DFT results

Pt(110)/β-Ga2O3(100) interface with Mg on the Ga site, 1.89×10¹⁴ per cm²
functional: r²SCAN
remark: the reference site may not be converged; a lone dopant may differ; an idealized interface; this method failed its lab check on Si and Ge
segregation energy from bulk β-Ga2O3: -1.41 eV